First-principles data

Compound; Space group; System; Functional; Remark; Result
Zr-substituted beta-Ga2O3 (C2/m, Ga-site fraction 2.5%, dopant concentration 9.5×10²⁰ cm⁻³); -; periodic array of neutral dopants, site beside 6 O, at the undoped r2SCAN lattice, no spin-orbit coupling; LAK on r2SCAN geometries; not checked against measurements; Fermi level above the conduction band edge (undoped host with as many electrons in jellium) 1.026 eV
alpha-quartz silicon(IV) oxide; P3221; Vac_O-Ge_Si complex, charge -1, spin 1/2, about C1 symmetry, nucleus: O with 2 Si at 1.60 to 1.65 Å, 3.67 Å from the atom with the most spin; r2SCAN on HSE06 geometries; a lower, rearranged state exists; "quadrupole coupling eQVzz/h of ¹⁷O -4.97 MHz; net spin on the atom (in its Voronoi cell) 0.024 electrons"
Ga2O3 with an amorphous structure; -; "H atom (nearest O at 1.005 and 2.96 Å; its O has Ga at 1.89 Å (which has 4 O), Ga at 2.05 Å (5 O)) at interstitial H (charge 0; as a hydroxyl; nearest metals Ga at 2.1 Å, Ga at 2.4 Å, Ga at 2.6 Å, Ga at 2.9 Å and Ga at 3.4 Å)"; LAK on r2SCAN geometries; "a learned potential made the glass; this form is never the stable one in HSE06"; net s spin on the atom (in its PAW sphere) -0.002 electrons
titanium disilicide; Cmcm; B_i center; RPBE + defect scattering theory; not checked against measurements; residual resistivity in the dilute limit (averaged over directions) 11.7 μΩ cm per at.%
interstitial H in amorphous In-Ga-Zn oxide (In:Ga:Zn = 1:1:4); -; 156-atom sample no. 6; HISS; "a learned potential made the glass; not checked against measurements"; "transition level below conduction band (+1/-1, between each charge's most stable site, counting only the hydride at -1) -0.56 eV; transition level below conduction band (+1/-1, between each charge's most stable site) -0.54 eV"
gas-phase dissociative ionization e⁻ + Cu(acac)(NCMe) → Cu(NCMe) + acac⁺ (rearranged) + 2 e⁻; -; NCMe: acetonitrile, acac: acetylacetonato; r2SCAN-D4//ωB97X-D3(BJ); not checked against measurements; thermochemical threshold energy at 0 K 12.70 eV
columbium; Im-3m; copper interstitial migration; optB86b-vdW on r2SCAN geometries; not checked against measurements; solution energy at the highest saddle (against bulk Cu) 3.02 eV
rearranged form of amorphous Al2O3 with OH, after replacing 1.8 OH per nm² by F; -; reaction OH(surface) + 1/2 F2(g) → F(surface) + 1/2 O2(g) + 1/2 H2(g), 1.11 nm² cell; r2SCAN+rVV10; "not checked against measurements; one patch of a glass that a learned potential made"; mean reaction energy (from zero up to this coverage) -0.84 eV
intermediate in the aqueous cleavage of the Si-Si bond of SiF-Si across the dimer of a nine-atom cage cut from Si(100) and capped with H (a cluster model of silicon) by water; -; "3 further explicit waters, in pure water, direct path with no adduct; at this point: with the bond broken and a new group on the center"; ωB97M-V/SMD//B3LYP-D4; -; "intrinsic atomic orbital charge on the central Si 1.13 e; intrinsic atomic orbital charge on the leaving Si -0.43 e; Si-O Wiberg bond order (new bond) 0.71"
Si(100)-(2×1), with one H on each dimer atom, then modified (added HF: 1.7 per nm²); -; recoil ejection of F from the surface, kick along the outward normal to the F atom, which has 1 F-Si bond to the surface and lies 0.13 Å below the highest atom, 1.18 nm² cell at 0 K, one trajectory after a recoil of 7.781 eV; r2SCAN molecular dynamics; -; "gain in potential energy (at 6.26 fs) 1.37 eV; gain in potential energy (at 13.45 fs) 3.00 eV; gain in potential energy (at 20.51 fs) 4.04 eV; gain in potential energy (at 31.01 fs) 5.13 eV; gain in potential energy (at 43.01 fs) 5.90 eV; gain in potential energy (at 58.01 fs) 6.30 eV"
polar orthorhombic (Pca21) Hf0.5Zr0.5O2 with La on 12.5% of the cation sites and Ta on 12.5% of the cation sites; -; stress-free, one quasi-random Hf12Zr12La4Ta4O64 cell; r2SCAN+rVV10; "not checked against measurements; the polar phase is strongly distorted; uncertain, as one strain is very soft"; "Hill bulk modulus 144 GPa; Hill shear modulus 62 GPa"
D022 tantalum trialuminide; -; r2SCAN structure; HSE06 + Boltzmann transport with a constant mean free path; "the same calculation in r2SCAN missed its lab check; the mean Hall coefficient's sign depends on the scattering that is assumed"; "ordinary weak-field Hall coefficient at 295 K (negative if electron-like) (field along a) -6.65 ×10⁻¹⁰ m³/C; ordinary weak-field Hall coefficient at 295 K (negative if electron-like) (field along c) 57.7 ×10⁻¹⁰ m³/C; ordinary weak-field Hall coefficient at 295 K (negative if electron-like) (averaged over directions) 14.8 ×10⁻¹⁰ m³/C"
the gas-phase reaction HfF(OH)3 → HfF(OH)2 + OH; -; -; PBE0-D3(BJ); not checked against measurements; "bond dissociation enthalpy at 298 K 527.3 kJ/mol; reaction entropy at 298 K and 1 bar 150 J/(mol K)"
Sn at the Cu(111)‖3C-SiC(111) coincidence interface, SiC being Si-terminated; -; substituting on the most open Cu site, one solute atom per 0.72 nm², matched at 13:9 surface cells, rotated by 13.9°, SiC strained by -1.4% and -1.4%; r2SCAN; "not checked against measurements; an idealized interface, with no sites tried inside the SiC"; segregation energy from a substitutional site in bulk Cu (negative if bound) 0.13 eV
intermetallic Al4Ca; I4/mmm; -; r2SCAN + SOC; not checked against measurements; "ballistic conductance per area (across the (001) plane) 0.257 ×10¹⁵ S/m²; ballistic conductance per area (across the (100) plane) 0.445 ×10¹⁵ S/m²; ballistic conductance per area (across the (110) plane) 0.448 ×10¹⁵ S/m²; ballistic conductance per area (across the (101) plane) 0.424 ×10¹⁵ S/m²; ballistic conductance per area (across the (111) plane) 0.437 ×10¹⁵ S/m²; ballistic conductance per area (mean over all planes) 0.389 ×10¹⁵ S/m²"
amorphous Si3N4 with 4.3 NH2 and 4.3 NH per nm²; -; "reaction N-H* + HfCp(NMe2)3 → N-Hf(C5H5)(NMe2)2* + HNMe2 (HfCp(NMe2)3 = (cyclopentadienyl)tris(dimethylamido)hafnium) at a full inhibitor layer of butanal (bound by butanal → C4H8O*; 0.9 per nm²), 1.16 nm² cell, gas at 10 Pa"; transition-state theory on HSE06-D3(BJ)//r2SCAN+rVV10; "not checked against measurements; its edge-sharing tetrahedra may be unusually reactive; one patch of a glass that a learned potential made; the slab has a lower form; with estimated vibrations"; "Arrhenius activation energy of the reaction from the adsorbed state (250 °C) 0.72 eV; log10 of the rate constant of the reaction from the adsorbed state in s⁻¹ (250 °C) 4.1; log10 of the reverse rate constant in s⁻¹ (250 °C) 8.6; log10 of the reaction probability per collision (250 °C) -3.8"
scandium replacing gallium paired with oxygen replacing nitrogen at the 180-degree domain wall on (10-10) in wurtzite GaN; -; the zigzag inversion boundary IDB*, charge +1, defect at (0.333, 0.667, 0) and (0.333, 0.667, -0.5) of the non-polar parent's cell, one defect per 99 Å² of wall, wall moving held flat; HSE06 on r2SCAN+rVV10 geometries; not checked against measurements; barrier for the same area of wall without the defect 3.425 eV
amorphous ternary oxide containing indium and zinc in a mole ratio of 1 to 1; -; O atom (bonded to 4 In at 2.11 to 2.18 Å), defect-free, quenched sample 2; LAK on r2SCAN geometries; "such values missed their lab check; a learned potential made the glass; the sign means little, as η is near 1"; quadrupole coupling C_Q of ¹⁷O -1.39 MHz
the reaction CCCHCHCHCC* + O* → CCCHCCHCC* + OH* on Ru(10-15); -; -; harmonic transition-state theory on RPBE//rev-vdW-DF2; -; "log10 of the forward rate constant in s⁻¹ (200 °C, per site at unit coverages) -7.1; log10 of the forward rate constant in s⁻¹ (300 °C, per site at unit coverages) -3.5; log10 of the forward rate constant in s⁻¹ (400 °C, per site at unit coverages) -0.9; log10 of the backward rate constant in s⁻¹ (300 °C, per site at unit coverages) 1.1"
amorphous In-Ga-Zn oxide (In:Ga:Zn = 2:2:1); -; O atom (bonded to 1 In, 2 Ga and 2 Zn at 2.06 to 2.24 Å), defect-free, quenched sample 3; r2SCAN with semicore states; "such values missed their lab check; a learned potential made the glass"; quadrupole coupling C_Q of ¹⁷O 2.43 MHz
the reaction AlH2(Cp)* → AlH2* + (Cp)* on Al-terminated RuAl(100); -; -; harmonic transition-state theory on r2SCAN+rVV10//rev-vdW-DF2; the same calculation in rev-vdW-DF2 missed its lab check on barriers; "log10 of the forward rate constant in s⁻¹ (200 °C) 3.8; log10 of the forward rate constant in s⁻¹ (300 °C) 5.3; log10 of the forward rate constant in s⁻¹ (400 °C) 6.4; log10 of the backward rate constant in s⁻¹ (300 °C, per site at unit coverages) 8.5; log10 of the reaction probability per collision from the gas (300 °C) 0.0"
the reaction SiHF2* → SiHF* + F* on Rh(111); -; -; harmonic transition-state theory on RPBE//rev-vdW-DF2; -; "log10 of the forward rate constant in s⁻¹ (200 °C) -1.7; log10 of the forward rate constant in s⁻¹ (300 °C) 0.8; log10 of the forward rate constant in s⁻¹ (400 °C) 2.6; log10 of the backward rate constant in s⁻¹ (300 °C, per site at unit coverages) 10.2"
zircon-type hafnium(IV) silicate; -; Vac_Si center, charge -2, spin 1, about C2 symmetry, nucleus: Hf with 8 O at 1.98 to 2.42 Å, 2.13 Å from the atom with the most spin, mean of 2 alike; HSE06; "this charge is never the stable one; the isotropic part lacks core polarization"; "isotropic ¹⁷⁷Hf hyperfine coupling a -0.07 MHz; axial ¹⁷⁷Hf hyperfine coupling b (A∥ = a + 2b) 0.75 MHz"
[Si(C6H6O7)(OH)2(H2O)] dissolved in water; -; "trigonal bipyramidal, singlet, ligand bound by 1 alcohol O and 1 carboxyl O, protonated at carboxyl O ×2; ligand, in any protonation state: citrate"; ωB97M-V/SMD//B3LYP-D4 with no outer waters; -; "Wiberg bond order from Si to the ligand's alcohol O 0.64; Wiberg bond order from Si to the ligand's carboxyl O 0.51; lowest Wiberg bond order from Si to hydroxide 0.74; highest Wiberg bond order from Si to hydroxide 0.75; Wiberg bond order from Si to water 0.37"